Calculated properties

Formula	Space group	System	Functional	Remark	Step-edge dipole p_step per unit cell along the step (positive if the work function drops) [D]
NiSi2	-	densely packed, square-faceted A step on the (111) facet, fluorite-type, no reconstruction, one-trilayer-high step from the (335) vicinal surface, 12.1 Å wide terraces with full Si-Ni-Si termination, edge termination ranked third in stability by PBEsol at the midpoint of the chemical potential range, minimum coordination number 4 (on Ni), Si-deficient by 1 atom per period with respect to the crystal and its terraces	RPBE on rescaled PBEsol geometries	rough, as it depends on the slab's thickness; such dipoles came out smaller than the few measured ones	0.139
Rh	Fm-3m	A step (close-packed, with a square microfacet) on the (111) surface, unreconstructed, one layer high, from the vicinal (112) surface with terraces 6.2 Å wide	r2SCAN+rVV10 on rescaled PBEsol geometries	such dipoles came out smaller than the few measured ones	0.155
NiAl	#221	step (edge ∥ [011]) on the (100) surface (Al termination), stoichiometric step of single-layer height, not reconstructed, (2 -1 1) vicinal model, terrace width = 4.0 Å, energetically preferred edge termination (PBEsol, midpoint chemical potentials), lowest edge coordination number 6 at Al	GGA-PBEsol	rough, as it depends on the slab's thickness; such dipoles came out smaller than the few measured ones	0.003
MoSi2	-	[1-11]-oriented step edge on the (110) face, C11b structure, unreconstructed, one layer high, from the vicinal (4 3 -1) surface with terraces 13.7 Å wide, second lowest-energy edge termination in PBEsol at midway chemical potentials, whose least coordinated atom is Si with 5 neighbours, with 1 more Si atom per period than the crystal and its terraces would have	GGA-PBEsol	such dipoles came out smaller than the few measured ones	-0.548